formula	symmetry	case	functional	remark	result
free pair of neutral helium and osmium atoms	-	lowest-lying state found, measured from the free-atom dissociation limit	scalar-relativistic r2SCAN	not checked against measurements	interaction energy ΔE_int at 0.1 Å 9339.2 eV; interaction energy ΔE_int at 0.125 Å 6377.2 eV; interaction energy ΔE_int at 0.15 Å 4549.8 eV; interaction energy ΔE_int at 0.2 Å 2518.0 eV; interaction energy ΔE_int at 0.25 Å 1530.5 eV; interaction energy ΔE_int at 0.3 Å 1001.8 eV
electron-impact ion-pair formation from gas-phase FeCl(CO)2 producing FeCl(CO)⁻ and CO⁺	-	-	r2SCAN-D4//ωB97X-D3(BJ)	not checked against measurements; a ground state's spin is unsure	reaction threshold energy from thermochemistry at 0 K 13.43 eV
monoclinic hafnium oxide	-	B_i, charge -1, atom: B with 1 O at 1.41 Å and 3 Hf at 2.31 to 2.42 Å, part of the defect	r2SCAN ΔSCF	such values missed their lab check, which had only other elements	B 1s core-level binding energy shift relative to substitutional B on the Hf site in charge state -1 -4.35 eV; initial-state contribution to the B 1s core-level shift relative to substitutional B on the Hf site in charge state -1 -2.65 eV; final-state contribution to the B 1s core-level shift relative to B on the Hf site in charge state -1 -1.70 eV
Ru(0001) with one hcp-bound O atom per four top-layer Ru atoms (2×2 periodicity)	-	surface Ru atom (bonded to 9 Ru, and to Cl of the adsorbate; 1.2 Å below the adsorbate-free surface's top heavy atom) beside intact adsorbed SiH3Cl, θ = 0.99 nm⁻²	RPBE ΔSCF on r2SCAN+rVV10 geometries	its lab check passed, but had no case like this; at best metastable, as a reacted form is lower	BE(Ru 3d5/2) relative to the Fermi edge with single-line experimental calibration 279.62 eV; Ru 3d5/2 binding energy shift relative to the substrate peak -0.37 eV
wurtzite ZnO with Mg on 50% of the cation sites	-	(0001) film at 0% biaxial strain, one quasi-random Zn24Mg24O48 cell	DFT (PBEsol)	not checked against measurements	longitudinal bulk acoustic wave velocity along the c axis, open circuit 6.91 km/s
C	Fd-3m	interstitial H	r2SCAN with HSE06 band edges	not checked against measurements	E_ZPL (electron capture, initial charge +1) 3.77 eV; Franck–Condon shift for electron capture at charge +1 1.26 eV; average vibrational quantum for electron capture by a centre of charge +1 109 meV; lower bound on the electron–phonon coupling strength (Huang–Rhys S) for electron capture at defect charge +1 11.5; classical nonradiative multiphonon (NMP) barrier for electron capture in charge state +1 1.25 eV; PL FWHM (300 K, electron capture, initial charge +1) 0.89 eV
OH/H-terminated GaAs(110), with one OH per surface Ga and one H per surface As	-	reaction O-H* + HfCl4 → O-HfCl3* + HCl (first ligand exchange), slab model with a 1.35 nm² lateral cell	rev-vdW-DF2//r2SCAN+rVV10	r2SCAN+rVV10 missed its lab check on barriers	Ea from the adsorbed state 0.53 eV; ETS − E(separated reactants) -0.93 eV; backward barrier from the adsorbed products 0.04 eV; effective energy barrier including the desorption step (largest climb from any state to any later state) 0.66 eV
the reaction Rh(CH3)Cl2* → RhCl2* + CH3* on Al/Rh-terminated RhAl(110)	-	-	optB88-vdW//rev-vdW-DF2	the same calculation in rev-vdW-DF2 missed its lab check	reaction barrier measured from the adsorbed reactant 0.70 eV